{"formula": "clean (100)-oriented TiN surface", "case": "reaction [C2H3O2]* + Ru(chd)(CO)3 → [C2H3O2]Ru(chd)(CO)2* + CO (Ru(chd)(CO)3 = tricarbonyl(1,3-cyclohexadiene)ruthenium) at a full inhibitor layer of acetic acid (bound by AcOH → C2H3O2* + ½ H2; 5.6 per nm²), in-plane cell area 1.78 nm²", "xc": "r2SCAN+rVV10", "remark": "not checked against measurements; from a constrained structure, not a true saddle", "TS energy relative to separated reactants [eV]": 3.66}
{"formula": "the gas-phase ion-pair formation e⁻ + YCl3(OMe2) → YCl3⁻ + Me2O⁺ + e⁻", "xc": "ωB97M-V//ωB97X-D3(BJ)", "remark": "not checked against measurements", "minimum energy thermochemically required for the reaction at 0 K [eV]": 9.71}